Calculated properties

| Crystal | Space group | Case | Method | Remark | Result |
|---|---|---|---|---|---|
| AuYNa<sub>2</sub>Cl<sub>6</sub> | Fm-3m | - | PBE | - | density 3.005 g/cm³; mean distance to the nearest neighbour 2.854 Å; lattice constant a 10.64 Å; mean distance from the Na site to its 12 nearest neighbours 3.761 Å |
| Ge3Si | P3m1 | -3% biaxial strain in the (0001) plane | revPBE | doubtful: the gap is so narrow that the bands may be crossed or inverted | calculated band gap 0.1 eV |